Computed values

Compound; System; Functional; Quadrupole coupling eQVzz/h of ¹¹⁵In [MHz]; Net spin on the atom (in its Voronoi cell) [electrons]
c-In₂O₃; V_In–N_O, charge 0, spin 1, on the In site with 6 O at a mean 2.19 Å, about C1 symmetry, nucleus: In with 6 O at 2.12 to 2.22 Å, 4.91 Å from the atom with the most spin; PBEsol on HSE06 geometries; -105; 0.003